Calculated properties

| Formula | Symmetry | Case | Theory | Result |
|---|---|---|---|---|
| Sr2Mg2SiGe | P4mm | -2.25% uniaxial strain along [110] | SCAN | density of states within about 0.2 eV of the Fermi energy 0.052 states/eV per atom; strain energy 3.703 meV/atom; uniaxial stress σ (positive in tension) -2.064 GPa |
| trigonal Pt₂Ga₂Al | P3̄m1 | fixed Ni₂Ga₂Al cell | DFT-r2SCAN | density of states within about 0.2 eV of the Fermi energy 0.148 states/eV per atom; orientationally averaged unscreened plasma frequency 6.285 eV; in-plane Drude plasma frequency 6.656 eV; Drude plasma energy ħω_p along the c axis 5.467 eV; directionally averaged resistivity–mean free path product 14.74 10⁻¹⁶ Ω m²; ρλ figure of merit for basal-plane transport 13.09 10⁻¹⁶ Ω m² |